## rutile TiO$_2$ in P4$_2$/mnm, Zn$_{Ti}$, charge -1, spin 1/2, about Cs symmetry, nucleus: Ti with 6 O at 1.85 to 2.09 Å, 2.09 Å from the atom with the most spin
hybrid DFT (HSE06) results
remark: this charge is never the stable one
⁴⁷Ti isotropic hyperfine coupling constant: 3.20 MHz
⁴⁷Ti anisotropic hyperfine coupling b (A∥ = a + 2b): -0.19 MHz
C$_Q$(⁴⁷Ti): -12.6 MHz
EFG asymmetry parameter η: 0.47
atomic spin population (Voronoi partitioning): -0.023 electrons
s contribution to the site's PAW-sphere spin magnetisation: -0.001 electrons

## wurtzite AlN in P63mc, Ti on Al's site next to Zn on Al's site, charge -1, spin 1/2, about Cs symmetry, nucleus: Ti with 4 N at 1.90 to 2.10 Å, part of the defect and with the most spin
hybrid DFT (HSE06) results
remark: transition-metal guests' couplings missed their lab check; much of the isotropic part may be the PAW potential's error; the orbital term is left out, and may be large
⁴⁷Ti isotropic hyperfine coupling constant: 39.4 MHz

## ferroelectric orthorhombic HfO$_2$, H$_{i}$-Ti$_{Hf}$, charge 0, spin 1/2, about C1 symmetry, nucleus: Ti with 7 O at 2.08 to 2.34 Å and 1 H at 2.30 Å, part of the defect and with the most spin
PBEsol on HSE06 geometries results
remark: transition-metal guests' couplings missed their lab check; much of the isotropic part may be the PAW potential's error; the electron may be partly the host's own; the orbital term is left out, and may be large
⁴⁷Ti isotropic hyperfine coupling constant: 35.2 MHz

## tetragonal SrTiO$_3$ in I4/mcm, Mn$_{Ti}$, charge 0, spin 3/2, about C1 symmetry, nucleus: Ti with 6 O at 1.87 to 2.04 Å, 3.87 Å from the atom with the most spin, mean of 3 alike
hybrid DFT (HSE06) results
remark: hardly checked against measurements for such a metal; some of the distortion may be the host's own; its structure isn't quite that of the measured centre
⁴⁷Ti isotropic hyperfine coupling constant: 0.91 MHz
⁴⁷Ti anisotropic hyperfine coupling b (A∥ = a + 2b): 0.05 MHz